Relaxed structures from a DFT study of an O vacancy holding one H in amorphous In-Ti oxide (In:Ti = 5:1)

They can include metastable forms and reference structures, such as a clean host or a free molecule. Learned potentials proposed many of the starting structures, and made any amorphous part.

A periodic cell (In50O95Ti10), relaxed in r2SCAN:
155
Lattice="12.5482 0 0 0 12.5482 0 0 0 12.5482" pbc="T T T"
Ti 9.469 0.956 0.029
O 1.607 1.293 0.013
O 7.342 1.349 0.17
In 1.87 8.487 0.228
In 2.706 12.046 0.172
O 11.4 1.401 0.325
O 11.013 4.891 0.343
In 8.327 8.855 0.292
Ti 0.415 5.368 0.35
O 8.998 6.825 0.404
O 1.909 6.384 0.536
Ti 5.31 9.423 0.527
O 11.795 10.886 0.549
O 11.746 7.447 0.624
In 5.888 12.453 0.705
O 3.945 8.114 0.811
O 7.001 10.519 0.754
O 9.399 2.88 0.894
O 4.087 0.954 1.042
In 7.158 5.815 1.104
O 4.357 10.841 1.066
O 6.572 8.005 1.363
O 4.999 5.692 1.487
O 9.298 0.173 1.676
In 11.401 9.312 1.849
In 11.273 3.114 1.869
O 3.268 3.414 1.9
In 10.299 6.247 1.947
In 12.139 12.471 1.872
In 7.867 2.071 2.101
O 0.276 4.559 2.121
O 1.054 8.956 2.139
O 9.28 9.479 2.083
O 1.671 12.09 2.084
O 7.017 3.976 2.409
O 6.716 0.283 2.68
In 8.153 11.165 2.655
In 3.969 7.243 2.758
In 3.236 1.136 2.92
In 5.008 3.985 2.873
O 8.274 6.289 2.947
O 11.478 1.44 3.171
In 2.167 10.438 3.239
O 10.293 4.486 3.327
O 2.2 6.348 3.295
O 11.115 7.677 3.293
In 1.945 4.268 3.441
In 7.114 7.957 3.531
O 3.797 9.187 3.471
O 11.795 10.891 3.465
O 1.683 2.189 3.714
In 0.672 7.563 3.819
O 6.776 9.984 3.801
O 4.98 2.087 4.02
O 3.549 11.936 4.089
O 8.365 2.296 4.207
In 8.258 4.612 4.287
O 5.357 6.933 4.316
O 3.89 4.556 4.571
O 8.585 12.053 4.643
In 6.703 0.937 4.708
In 10.083 1.047 4.683
In 5.006 10.453 4.655
O 1.094 9.377 4.902
In 11.387 4.584 5.159
In 10.194 7.588 5.214
Ti 12.301 10.848 5.249
O 8.13 7.924 5.325
O 0.989 12.227 5.255
O 0.919 4.125 5.426
O 12.236 6.551 5.394
In 0.709 1.882 5.488
O 6.674 4.732 5.595
O 11.136 2.549 5.762
In 4.424 2.938 5.917
O 9.689 5.621 5.899
Ti 4.517 6.118 5.876
O 10.841 9.428 5.959
O 10.947 12.075 6.022
O 5.587 12.209 5.967
O 2.806 6.828 6.055
In 2.996 12.114 6.168
O 3.705 10.175 6.256
O 2.785 1.719 6.431
In 9.163 10.873 6.352
O 6.302 2.094 6.662
In 2.222 8.852 6.732
In 1.13 5.703 6.88
O 4.471 4.594 7.194
O 5.151 7.213 7.166
In 7.068 7.902 7.157
O 0.41 10.517 7.248
In 7.145 4.007 7.474
O 8.45 9.358 7.524
O 7.984 12.294 7.459
Ti 6.351 0.411 7.641
O 0.388 1.586 7.592
O 0.686 7.645 7.692
O 9.146 3.721 7.947
O 11.904 4.751 7.938
In 11.009 2.752 8.004
In 11.656 9.044 8.047
In 11.934 12.213 8.077
In 9.87 5.692 8.187
O 2.281 12.214 8.175
O 7.689 6.212 8.341
Ti 2.261 1.476 8.398
O 10.349 0.9 8.498
O 4.029 2.05 8.726
O 5.202 11.868 8.709
O 2.119 5.399 8.809
O 2.79 9.098 8.79
O 6.075 9.19 8.769
O 10.376 7.618 8.933
O 10.508 10.642 8.939
O 6.769 1.236 9.347
In 4.221 4.357 9.275
O 6.38 4.096 9.41
In 4.493 8.103 9.538
In 8.884 9.167 9.524
In 8.746 0.281 9.572
In 1.308 7.456 9.69
O 1.589 2.452 9.791
In 1.872 10.786 9.784
In 0.61 4.368 9.881
Ti 6.045 10.655 9.938
O 0.192 9.287 10.031
Ti 4.673 0.724 10.138
O 7.802 10.923 10.057
O 0.138 12.175 10.144
O 11.497 3.067 10.221
Ti 7.242 6.031 10.239
O 9.424 5.521 10.339
O 5.306 6.337 10.31
O 3.071 0.007 10.564
O 7.681 7.712 10.72
O 12.536 6.195 10.84
O 8.908 2.11 10.891
In 6.872 2.742 11.017
O 2.914 7.577 10.96
In 0.143 1.528 11.149
In 11.357 10.704 11.053
O 3.563 4.383 11.235
O 5.603 12.028 11.212
O 4.893 2.102 11.325
In 10.607 7.046 11.338
O 5.271 9.4 11.251
In 9.895 3.844 11.446
O 9.922 9.105 11.422
O 9.82 12.229 11.355
O 7.232 4.803 11.794
O 2.014 10.309 11.848
O 0.99 3.932 12.035
In 3.922 6.155 12.192
In 3.072 2.755 12.441

A periodic cell (HIn50O94Ti10, charge +1), relaxed in r2SCAN:
155
Lattice="12.5482 0 0 0 12.5482 0 0 0 12.5482" pbc="T T T"
Ti 9.463 0.946 0.048
O 1.537 1.449 0.048
In 2.405 12.161 0.131
O 7.371 1.373 0.225
In 1.987 8.57 0.241
O 11.379 1.381 0.34
In 8.392 8.937 0.284
O 11.013 4.877 0.36
Ti 0.403 5.489 0.391
O 8.93 6.835 0.427
O 1.915 6.484 0.509
Ti 5.669 9.187 0.583
O 11.849 10.859 0.553
In 5.88 0.071 0.734
O 11.705 7.385 0.682
O 4.025 8.168 0.765
O 9.418 2.868 0.925
O 3.967 0.4 1.216
In 7.16 5.795 1.183
O 6.309 10.678 1.355
O 4.97 5.636 1.5
O 9.298 0.107 1.673
O 6.435 7.863 1.738
In 11.317 3.144 1.865
O 3.312 3.229 1.904
In 11.391 9.31 1.88
In 11.971 12.443 1.941
In 10.267 6.247 1.978
O 0.338 4.604 2.128
O 1.06 8.983 2.111
O 9.253 9.572 2.123
O 1.526 12.114 2.104
In 7.952 2.111 2.192
O 7.03 3.986 2.451
O 6.762 0.415 2.763
In 4.084 7.319 2.753
In 8.096 11.207 2.794
In 3.155 1.145 2.948
In 5.016 3.947 2.893
O 8.313 6.292 3.026
O 11.407 1.477 3.181
O 3.865 9.358 3.228
O 10.34 4.479 3.329
O 2.291 6.392 3.274
O 11.116 7.693 3.315
In 2.097 10.485 3.284
In 1.983 4.302 3.476
O 11.744 10.877 3.5
In 7.161 7.949 3.733
O 1.679 2.238 3.816
In 0.696 7.545 3.776
O 4.946 2.083 4.065
O 3.503 11.956 4.12
O 6.932 9.993 4.151
O 8.392 2.374 4.314
In 8.291 4.643 4.374
O 5.303 7.073 4.484
O 3.904 4.582 4.58
In 5.006 10.476 4.607
O 8.572 12.163 4.72
In 6.705 1.014 4.795
In 10.105 1.109 4.773
O 1.075 9.365 4.883
In 11.446 4.557 5.137
In 10.247 7.556 5.26
Ti 12.264 10.857 5.287
O 0.96 12.228 5.29
O 12.272 6.544 5.379
O 0.971 4.141 5.483
O 8.168 7.722 5.489
In 0.783 1.894 5.634
O 6.637 4.742 5.605
O 11.212 2.551 5.842
In 4.362 2.924 5.929
O 9.752 5.55 5.913
Ti 4.489 6.131 5.929
O 10.793 9.437 5.979
O 5.54 12.247 6.025
O 2.797 6.832 6.088
O 10.928 12.079 6.071
O 3.695 10.129 6.184
In 3.012 12.091 6.205
In 9.107 10.906 6.36
O 2.807 1.67 6.578
O 6.251 2.109 6.744
In 2.178 8.863 6.719
In 1.119 5.707 6.918
O 4.427 4.563 7.202
O 0.389 10.481 7.235
In 7.048 7.882 7.252
O 5.112 7.138 7.355
In 7.124 3.998 7.472
O 8.351 9.44 7.54
O 7.926 12.342 7.532
Ti 6.266 0.396 7.685
O 0.415 1.572 7.733
O 0.672 7.632 7.719
O 9.117 3.688 7.991
O 11.897 4.751 7.992
In 11.651 9.025 8.039
In 10.996 2.748 8.059
In 11.951 12.208 8.102
In 9.853 5.672 8.177
O 2.218 12.13 8.152
O 7.653 6.092 8.309
O 10.357 0.888 8.558
Ti 2.279 1.388 8.618
O 2.784 9.084 8.749
O 5.999 9.241 8.748
O 2.112 5.396 8.845
O 10.328 7.623 8.85
O 5.13 11.889 8.792
O 4.019 2.083 8.861
O 10.549 10.646 8.951
In 4.089 4.274 9.224
O 6.324 4.116 9.45
In 4.476 8.01 9.394
O 6.66 1.228 9.484
In 8.95 9.264 9.498
In 8.704 0.329 9.599
In 1.311 7.477 9.716
In 1.898 10.765 9.746
O 1.577 2.519 9.893
In 0.542 4.413 9.903
Ti 6.004 10.623 9.985
O 0.254 9.329 10.073
O 7.749 10.956 10.096
Ti 4.676 0.726 10.248
Ti 7.192 5.808 10.19
O 0.156 12.189 10.201
O 11.44 3.112 10.275
O 9.37 5.55 10.347
O 2.928 0.223 10.424
O 7.697 7.726 10.445
O 5.465 6.441 10.48
H 6.886 8.198 10.73
O 12.506 6.253 10.847
O 8.872 2.111 10.917
O 2.98 7.586 10.903
In 0.055 1.556 11.144
In 6.814 2.724 11.096
In 11.369 10.715 11.068
O 3.703 4.438 11.225
O 5.533 9.26 11.279
O 5.377 11.906 11.338
In 10.579 7.027 11.363
O 10.008 9.072 11.379
O 9.801 12.221 11.364
In 9.809 3.872 11.499
O 4.859 2.012 11.588
O 7.302 4.72 11.833
O 2.312 10.35 11.807
O 1.035 4.079 12.037
In 3.966 6.22 12.198
In 2.945 2.925 12.38

A periodic cell (HIn50O94Ti10, charge +1), relaxed in HSE06:
155
Lattice="12.5482 0 0 0 12.5482 0 0 0 12.5482" pbc="T T T"
O 1.571 1.455 0.011
Ti 9.468 0.947 0.052
In 2.443 12.178 0.127
O 7.365 1.386 0.222
O 11.39 1.367 0.333
In 2.028 8.589 0.266
In 8.396 8.929 0.278
O 11.023 4.868 0.36
Ti 0.404 5.48 0.392
O 1.888 6.509 0.49
O 8.92 6.814 0.462
Ti 5.719 9.174 0.581
O 11.815 10.842 0.558
In 5.894 0.067 0.724
O 11.675 7.363 0.721
O 4.043 8.156 0.761
O 9.432 2.854 0.926
O 3.989 0.396 1.231
In 7.14 5.805 1.199
O 6.285 10.675 1.343
O 4.953 5.621 1.484
O 9.275 0.101 1.641
O 6.383 7.84 1.805
In 11.316 3.137 1.868
O 3.322 3.22 1.901
In 11.388 9.302 1.895
In 11.987 12.427 1.927
In 10.257 6.243 2.005
O 0.357 4.572 2.106
O 1.055 8.981 2.114
O 9.268 9.594 2.102
O 1.534 12.103 2.084
In 7.945 2.116 2.175
O 7.015 3.981 2.443
O 6.777 0.414 2.754
In 4.092 7.327 2.751
In 8.089 11.195 2.792
In 5.01 3.95 2.893
In 3.175 1.149 2.957
O 8.303 6.278 3.047
O 11.402 1.457 3.155
O 10.361 4.482 3.33
O 2.287 6.399 3.275
O 11.117 7.689 3.336
O 3.833 9.352 3.265
In 2.084 10.486 3.284
In 1.986 4.306 3.48
O 11.762 10.875 3.505
O 1.714 2.245 3.841
In 0.7 7.555 3.792
In 7.134 7.928 3.769
O 4.957 2.086 4.068
O 6.893 9.981 4.12
O 3.483 11.963 4.136
O 8.406 2.362 4.288
In 8.301 4.631 4.378
O 5.281 7.039 4.49
O 3.906 4.569 4.579
In 4.988 10.492 4.617
O 8.589 12.149 4.703
In 6.719 1.021 4.777
In 10.117 1.098 4.753
O 1.075 9.374 4.893
In 11.444 4.566 5.148
In 10.245 7.56 5.277
Ti 12.245 10.854 5.291
O 0.922 12.237 5.287
O 12.276 6.551 5.388
O 0.958 4.154 5.482
O 8.169 7.74 5.503
In 0.786 1.911 5.638
O 6.675 4.703 5.621
O 11.214 2.548 5.824
In 4.367 2.917 5.93
O 9.759 5.555 5.905
Ti 4.472 6.134 5.948
O 10.788 9.444 5.972
O 5.617 12.231 6.003
O 2.795 6.834 6.11
O 10.916 12.076 6.068
O 3.672 10.158 6.188
In 2.917 12.079 6.198
In 9.1 10.916 6.36
O 2.813 1.658 6.582
O 6.245 2.1 6.747
In 2.189 8.861 6.729
In 1.106 5.714 6.929
O 4.402 4.564 7.194
O 0.369 10.495 7.222
O 5.126 7.146 7.332
In 7.064 7.877 7.276
In 7.142 3.98 7.484
O 8.319 9.475 7.54
O 7.946 12.364 7.537
Ti 6.283 0.381 7.657
O 0.413 1.559 7.718
O 0.688 7.642 7.734
In 11.003 2.74 8.05
O 9.134 3.691 7.987
O 11.891 4.74 7.995
In 11.664 9.03 8.035
In 11.943 12.21 8.109
In 9.852 5.667 8.187
O 2.2 12.135 8.166
O 7.654 6.083 8.321
O 10.363 0.892 8.574
Ti 2.282 1.384 8.62
O 10.299 7.636 8.739
O 2.09 5.384 8.844
O 2.785 9.1 8.755
O 5.989 9.248 8.761
O 5.172 11.902 8.788
O 4.004 2.089 8.863
O 10.563 10.631 8.964
In 4.08 4.263 9.215
O 6.317 4.125 9.442
In 4.474 8.041 9.416
O 6.669 1.243 9.477
In 8.965 9.253 9.479
In 8.699 0.345 9.605
In 1.298 7.483 9.734
In 1.893 10.769 9.759
O 1.559 2.506 9.866
In 0.537 4.413 9.907
Ti 6.026 10.628 9.991
O 0.257 9.335 10.065
O 7.762 10.945 10.083
Ti 4.699 0.736 10.234
Ti 7.163 5.813 10.193
O 0.147 12.182 10.207
O 11.457 3.1 10.278
O 2.962 0.213 10.411
O 9.392 5.55 10.362
O 7.701 7.718 10.418
O 5.463 6.459 10.469
H 6.913 8.201 10.73
O 12.487 6.258 10.845
O 8.869 2.129 10.927
O 2.976 7.589 10.896
In 0.064 1.544 11.141
In 6.817 2.736 11.092
In 11.357 10.709 11.072
O 3.699 4.45 11.213
O 5.517 9.3 11.285
O 5.411 11.937 11.319
In 10.565 6.998 11.425
O 10.012 9.038 11.364
O 9.794 12.235 11.362
In 9.842 3.862 11.487
O 4.861 2.026 11.561
O 7.265 4.75 11.822
O 2.28 10.367 11.824
O 1.052 4.101 12.028
In 3.947 6.223 12.194
In 2.962 2.94 12.381

A periodic cell (HIn50O94Ti10, charge +1), relaxed in r2SCAN:
155
Lattice="12.5482 0 0 0 12.5482 0 0 0 12.5482" pbc="T T T"
O 1.61 1.223 0.023
Ti 9.497 0.984 0.053
O 7.376 1.405 0.223
In 1.554 8.399 0.235
In 2.716 11.976 0.244
O 11.398 1.405 0.332
O 10.965 5.123 0.324
Ti 0.398 5.294 0.33
In 8.254 9.123 0.319
O 1.874 6.293 0.55
O 8.967 7.048 0.451
O 11.938 7.737 0.477
Ti 5.163 9.246 0.488
O 11.753 10.945 0.562
In 5.893 0.009 0.753
O 3.768 8.128 0.811
O 9.449 2.943 0.889
O 4.055 0.903 1.103
In 7.12 5.908 1.092
O 4.661 10.826 1.107
O 4.967 5.729 1.472
O 6.421 8.085 1.47
O 9.324 0.233 1.709
In 11.264 3.104 1.938
O 3.272 3.408 1.903
In 11.383 9.376 1.888
In 12.181 12.495 1.891
In 10.181 6.274 1.993
In 7.913 2.136 2.138
O 0.25 4.518 2.104
O 1.701 12.076 2.138
O 1.033 8.986 2.225
O 9.262 9.557 2.19
O 7.015 4.015 2.406
O 6.786 0.276 2.708
In 3.957 7.26 2.784
In 5.01 4.005 2.858
O 8.204 6.325 2.948
In 8.299 11.257 2.88
In 3.237 1.135 2.983
O 11.492 1.442 3.208
O 10.259 4.508 3.327
O 2.174 6.361 3.282
O 11.091 7.669 3.26
In 2.175 10.428 3.306
In 1.946 4.285 3.43
O 3.837 9.213 3.474
O 11.792 10.937 3.489
In 7.077 8.012 3.572
O 1.68 2.21 3.717
In 0.655 7.582 3.841
O 6.812 10.05 3.824
O 5.011 2.096 4.019
O 3.569 11.946 4.139
O 8.38 2.34 4.234
In 8.223 4.663 4.319
O 5.334 6.968 4.376
O 3.892 4.576 4.561
In 10.108 1.098 4.748
In 5.032 10.484 4.678
In 6.727 0.974 4.751
O 8.608 12.133 4.805
O 1.099 9.39 4.939
In 11.383 4.617 5.146
In 10.181 7.619 5.229
O 8.107 7.857 5.342
Ti 12.317 10.88 5.266
O 1.023 12.254 5.265
O 0.918 4.16 5.405
O 12.207 6.587 5.407
In 0.732 1.911 5.499
O 6.621 4.718 5.612
O 11.165 2.593 5.777
In 4.462 2.971 5.902
O 9.671 5.616 5.882
Ti 4.503 6.124 5.901
O 2.803 6.838 6.043
O 10.846 9.463 5.953
O 5.611 12.233 6.018
O 11.012 12.126 6.058
In 2.987 12.111 6.22
O 3.735 10.189 6.283
O 2.834 1.736 6.448
In 9.269 10.948 6.566
O 6.315 2.106 6.701
In 2.244 8.869 6.75
In 1.136 5.71 6.877
O 4.437 4.59 7.211
In 7.045 7.872 7.153
O 0.466 10.54 7.24
O 5.107 7.208 7.25
In 7.163 4.017 7.49
O 8.352 9.395 7.521
O 0.425 1.618 7.592
O 7.964 12.331 7.572
Ti 6.312 0.427 7.679
O 0.719 7.648 7.689
O 11.925 4.76 7.936
In 11.048 2.774 8.001
O 9.161 3.702 7.973
In 11.707 9.061 8.011
In 12.017 12.233 8.101
In 9.881 5.682 8.172
O 7.683 6.15 8.28
O 2.292 12.248 8.261
Ti 2.302 1.505 8.39
O 10.409 0.917 8.494
O 4.083 1.976 8.811
O 2.129 5.386 8.803
O 10.399 7.616 8.785
O 2.804 9.117 8.805
O 6.064 9.209 8.78
O 10.487 10.667 8.788
O 5.183 11.848 8.768
In 4.227 4.404 9.293
O 6.743 1.25 9.413
O 6.382 4.083 9.431
In 8.761 0.451 9.549
In 4.463 8.025 9.478
In 8.931 9.075 9.458
In 1.279 7.447 9.691
O 1.618 2.432 9.806
In 0.627 4.356 9.868
Ti 5.927 10.6 9.95
In 1.908 10.764 9.873
O 0.195 9.316 10.013
O 7.853 10.891 10.091
Ti 4.729 0.717 10.219
O 11.5 3.078 10.23
Ti 7.252 6.001 10.204
O 0.136 12.168 10.184
O 9.437 5.574 10.341
O 5.27 6.292 10.307
O 7.648 7.677 10.542
O 3.208 12.411 10.695
O 12.532 6.165 10.84
O 8.915 2.163 10.924
O 2.868 7.534 10.955
H 8.076 11.044 11.032
In 6.87 2.79 11.071
In 11.347 10.71 11.055
In 0.153 1.542 11.168
O 3.535 4.322 11.243
O 5.109 9.4 11.194
O 9.947 9.122 11.324
O 5.809 12.001 11.268
O 9.717 12.224 11.345
In 10.616 7.08 11.416
O 4.929 2.051 11.451
In 9.919 3.902 11.452
O 7.27 4.841 11.825
O 2.007 10.243 11.941
O 0.93 3.834 12.041
In 3.835 6.12 12.187
In 3.053 2.708 12.467

A periodic cell (HIn50O94Ti10, charge +1), relaxed in HSE06:
155
Lattice="12.5482 0 0 0 12.5482 0 0 0 12.5482" pbc="T T T"
Ti 9.497 0.995 0.049
O 7.359 1.44 0.225
In 2.716 11.984 0.238
O 11.409 1.383 0.314
O 10.969 5.146 0.323
Ti 0.397 5.282 0.321
In 1.542 8.415 0.268
In 8.257 9.141 0.323
O 8.964 7.055 0.489
O 11.946 7.769 0.489
Ti 5.192 9.242 0.537
O 1.838 6.307 0.576
O 11.722 10.927 0.56
In 5.9 0.022 0.75
O 3.768 8.136 0.834
O 9.473 2.937 0.887
O 4.054 0.877 1.119
In 7.095 5.915 1.105
O 4.723 10.815 1.14
O 4.947 5.726 1.483
O 6.4 8.061 1.525
O 9.294 0.229 1.668
In 11.267 3.078 1.943
O 3.286 3.401 1.889
In 11.369 9.369 1.902
In 12.162 12.464 1.885
In 10.152 6.258 2.026
In 7.915 2.144 2.126
O 0.264 4.465 2.064
O 1.687 12.07 2.119
O 1.022 8.986 2.25
O 9.267 9.589 2.19
O 6.998 4.006 2.406
O 6.793 0.282 2.704
In 3.933 7.279 2.801
In 5.004 4.003 2.869
In 8.273 11.252 2.889
In 3.239 1.136 2.99
O 8.181 6.306 2.964
O 11.467 1.412 3.183
O 10.273 4.499 3.318
O 2.157 6.361 3.3
O 11.08 7.651 3.269
In 2.155 10.435 3.314
In 1.949 4.282 3.418
O 3.814 9.226 3.508
O 11.795 10.924 3.491
In 7.053 7.995 3.613
O 1.695 2.218 3.732
O 6.789 10.037 3.848
In 0.645 7.592 3.857
O 5.007 2.091 4.029
O 8.385 2.338 4.216
O 3.532 11.957 4.162
In 8.217 4.654 4.327
O 5.317 6.92 4.34
O 3.888 4.546 4.564
In 6.733 0.987 4.747
In 10.111 1.096 4.741
In 5.013 10.516 4.691
O 8.609 12.144 4.788
O 1.093 9.397 4.952
In 11.382 4.62 5.135
O 0.965 12.267 5.247
In 10.181 7.616 5.255
Ti 12.281 10.872 5.269
O 0.904 4.178 5.396
O 12.2 6.592 5.413
O 8.117 7.853 5.359
In 0.734 1.928 5.504
O 6.635 4.692 5.63
O 11.169 2.594 5.756
In 4.454 2.952 5.915
O 9.675 5.598 5.855
Ti 4.508 6.107 5.891
O 10.824 9.48 5.931
O 5.661 12.229 6.012
O 2.811 6.831 6.062
O 10.983 12.123 6.053
In 2.869 12.083 6.219
O 3.707 10.215 6.29
O 2.817 1.722 6.445
In 9.241 10.972 6.564
O 6.303 2.106 6.702
In 2.275 8.843 6.752
In 1.129 5.724 6.874
O 5.163 7.195 7.145
O 4.4 4.58 7.216
In 7.072 7.87 7.18
O 0.439 10.561 7.205
In 7.172 3.994 7.501
O 8.269 9.476 7.531
O 0.417 1.607 7.58
O 7.963 12.392 7.564
Ti 6.293 0.422 7.675
O 0.735 7.661 7.691
O 11.937 4.748 7.94
In 11.066 2.766 7.984
O 9.176 3.696 7.968
In 11.726 9.073 7.982
In 12.016 12.236 8.103
In 9.885 5.664 8.163
O 7.692 6.134 8.282
O 2.223 12.231 8.268
Ti 2.331 1.479 8.377
O 10.425 0.926 8.515
O 10.337 7.638 8.553
O 4.136 1.713 8.724
O 2.119 5.43 8.816
O 2.787 9.115 8.823
O 6.044 9.173 8.84
O 10.508 10.651 8.784
O 5.277 11.783 8.801
In 4.249 4.63 9.298
O 6.755 1.255 9.421
O 6.362 4.099 9.423
In 8.973 9.064 9.417
In 8.755 0.504 9.542
In 4.43 8.113 9.609
In 1.263 7.462 9.702
O 1.665 2.446 9.762
In 0.638 4.361 9.857
In 1.897 10.762 9.894
O 0.193 9.325 9.995
Ti 6.012 10.577 9.993
O 7.909 10.875 10.078
Ti 4.753 0.651 10.214
O 11.531 3.074 10.234
Ti 7.266 6.017 10.195
O 0.121 12.166 10.195
O 9.474 5.592 10.345
O 5.276 6.343 10.256
O 7.684 7.663 10.512
O 3.25 12.329 10.699
O 12.519 6.174 10.835
O 8.902 2.202 10.934
O 2.841 7.526 10.989
H 8.202 11.069 10.988
In 0.176 1.541 11.149
In 6.842 2.804 11.059
In 11.333 10.709 11.051
O 3.602 4.353 11.249
O 9.973 9.086 11.279
O 5.14 9.411 11.254
O 5.855 11.984 11.283
O 9.69 12.243 11.336
O 4.912 2.021 11.414
In 9.949 3.905 11.437
In 10.611 7.066 11.497
O 7.244 4.881 11.817
O 0.966 3.87 12.008
O 1.987 10.246 11.965
In 3.786 6.123 12.252
In 3.096 2.717 12.444
O 1.659 1.244 12.51

A periodic cell (HIn50O94Ti10, charge +1), relaxed in r2SCAN:
155
Lattice="12.5482 0 0 0 12.5482 0 0 0 12.5482" pbc="T T T"
Ti 9.458 0.949 0.046
O 1.538 1.437 0.052
In 2.413 12.154 0.139
O 7.382 1.375 0.21
In 1.991 8.571 0.222
O 11.376 1.387 0.327
In 8.378 8.921 0.272
O 11.019 4.878 0.367
Ti 0.411 5.489 0.394
O 8.931 6.83 0.443
O 1.925 6.481 0.512
O 11.846 10.862 0.541
In 5.874 0.09 0.697
O 11.703 7.388 0.685
O 4.038 8.17 0.733
Ti 5.694 9.182 0.691
O 9.414 2.878 0.92
O 3.97 0.382 1.234
In 7.157 5.788 1.19
O 6.31 10.708 1.38
O 4.966 5.646 1.49
O 9.3 0.116 1.674
O 6.399 7.877 1.817
In 11.315 3.148 1.864
O 3.318 3.219 1.917
In 11.387 9.316 1.872
In 11.972 12.446 1.93
In 10.268 6.248 1.985
O 0.34 4.606 2.138
O 1.066 8.986 2.096
O 9.253 9.581 2.107
O 1.524 12.11 2.104
In 7.955 2.109 2.189
O 7.028 3.981 2.45
In 4.083 7.314 2.732
O 6.761 0.425 2.755
In 8.1 11.211 2.796
In 5.018 3.953 2.894
In 3.17 1.147 2.965
O 8.305 6.29 3.032
O 11.406 1.479 3.17
O 3.884 9.367 3.192
O 10.343 4.483 3.331
O 2.298 6.39 3.276
O 11.118 7.7 3.312
In 2.105 10.485 3.279
In 1.984 4.298 3.481
O 11.732 10.888 3.495
O 1.683 2.233 3.825
In 0.699 7.544 3.756
In 7.167 7.94 3.777
O 4.95 2.092 4.082
O 3.505 11.954 4.128
O 6.935 9.992 4.165
O 8.402 2.371 4.31
In 8.304 4.634 4.377
O 5.297 7.061 4.467
O 3.905 4.585 4.58
In 5.006 10.473 4.608
O 8.576 12.16 4.722
In 6.709 1.014 4.789
In 10.113 1.107 4.769
O 1.061 9.37 4.861
In 11.46 4.552 5.135
In 10.274 7.552 5.265
Ti 12.257 10.87 5.279
O 0.962 12.227 5.294
O 12.286 6.542 5.364
O 0.985 4.144 5.493
O 8.2 7.727 5.505
O 6.656 4.724 5.61
In 0.805 1.896 5.651
O 11.228 2.547 5.834
O 9.772 5.549 5.913
Ti 4.46 6.137 5.908
In 4.38 2.942 5.951
O 10.78 9.442 5.985
O 5.55 12.246 6.029
O 2.779 6.852 6.086
O 10.926 12.082 6.076
O 3.68 10.12 6.171
In 3.025 12.093 6.219
In 9.103 10.903 6.373
O 2.836 1.671 6.595
In 2.128 8.884 6.705
O 6.264 2.115 6.751
In 1.123 5.715 6.928
O 4.405 4.598 7.201
In 7.058 7.876 7.247
O 0.374 10.475 7.232
O 5.117 7.175 7.293
In 7.162 4.006 7.481
O 7.938 12.363 7.528
O 8.319 9.453 7.565
Ti 6.279 0.418 7.68
O 0.426 1.578 7.739
O 0.636 7.639 7.715
O 9.158 3.685 7.973
O 11.925 4.755 7.998
In 11.03 2.745 8.056
In 11.62 9.037 8.051
In 11.963 12.212 8.102
In 9.877 5.665 8.181
O 2.205 12.137 8.152
O 7.679 6.107 8.293
O 10.377 0.891 8.575
Ti 2.317 1.401 8.644
O 2.749 9.095 8.726
O 5.949 9.246 8.753
O 5.121 11.903 8.767
O 4.049 2.097 8.899
O 2.127 5.449 8.864
O 10.316 7.617 8.864
O 10.51 10.641 8.961
In 4.21 4.412 9.265
In 4.415 7.974 9.286
O 6.38 4.079 9.433
O 6.664 1.191 9.515
In 8.895 9.211 9.527
In 8.715 0.324 9.596
In 1.282 7.483 9.714
In 1.885 10.775 9.746
O 1.585 2.518 9.902
In 0.58 4.416 9.909
Ti 5.987 10.652 9.93
O 0.238 9.337 10.078
O 7.725 10.955 10.074
Ti 4.688 0.744 10.248
Ti 7.233 5.941 10.197
O 0.147 12.18 10.205
O 11.471 3.111 10.266
O 9.389 5.521 10.35
O 5.301 6.332 10.255
O 2.932 0.247 10.408
O 7.613 7.689 10.484
O 8.88 2.12 10.911
O 12.503 6.245 10.858
O 2.95 7.629 10.904
H 6.392 8.505 10.968
In 0.064 1.548 11.139
In 6.83 2.769 11.085
In 11.342 10.711 11.06
O 3.704 4.408 11.257
O 5.646 9.137 11.272
O 5.305 11.815 11.338
In 10.572 7.01 11.373
O 9.987 9.056 11.383
O 9.777 12.211 11.37
In 9.858 3.853 11.486
O 4.896 1.971 11.629
O 7.213 4.806 11.829
O 2.332 10.357 11.795
O 1.036 4.072 12.049
In 3.961 6.228 12.156
In 2.947 2.908 12.397
